ZrAgPdAu (Pmmm) was studied in HSE06, where its transverse elastic wave velocity in the polycrystal equals 1.555 km/s and its θD from elastic constants equals 199.8 K.